Calculated properties

According to DFT (r2SCAN), Sc3Au2Al2Zn2 (space group Cm) has a volume of 18.0 Å³/atom. At the r²SCAN+D3(BJ) level, Al substituting for Sn in VSnS2Se2 (space group P-3m1) (1 in 4) shows a density of states within about 0.4 eV of the Fermi level of 0.431 states/eV per atom, a spin polarisation near the Fermi level of 52.36 %, a net spin moment of the cell of 3.547 μB and a largest spin moment on one atom of 1.266 μB. According to hybrid DFT (HSE06), N substituting for O (site 2 of 2) in BaSnO3 (space group I4/mcm) (1 in 18) has a computed widest gap near the Fermi level of 1.926 eV, a computed gap between filled and empty levels of 1.926 eV, a net spin moment of the cell of 1 μB and a largest spin moment on one atom of 0.585 μB. Experiment gives BaSnO3 (phase not stated) a band gap of 2.99 eV (single crystal, 297 K, indirect, undoped, extrapolated absorption edge, optical absorption). According to BLYP, the Fe$_2$Pt$_3$ (010) surface (space group Fdd2) (slab thickness = 9.7 Å) (remark: doubtful: the cells may differ in a second way, such as a distortion that only some of them made, so their differences needn't come from the stated change) has a density of states within about 0.2 eV of the Fermi level of 0.938 states/eV per atom, a spin polarisation near the Fermi level of -48.99 % and a largest spin moment on one atom of 3.209 μB.